Computed values

TaNb3Pt12 (Fmm2)
functional: DFT (r2SCAN)
formation enthalpy: -0.73 eV atom⁻¹

K7NbAs4 (Pmn21)
functional: PET-OMat-S (machine-learned potential)
formation enthalpy: -0.47 eV atom⁻¹

LaRh2B2N (I4/mmm)
functional: MS0
remark: doubtful: it includes the strain energy of another functional's geometry
formation enthalpy: -0.96 eV atom⁻¹

NbW4S5Se5 (Cm)
functional: rev-vdW-DF2
remark: doubtful: it includes the strain energy of another functional's geometry
formation enthalpy: -0.82 eV atom⁻¹